formula	space group	system	theory	result
coesite (silica)	-	-	r²SCAN	harmonic average of the effective mass of holes over crystal directions 3.488 m_0
TaPt2Ni	I4/mmm	+1% uniaxial strain along [001]	BEEF-vdW	mean atomic volume 15 Å³ per atom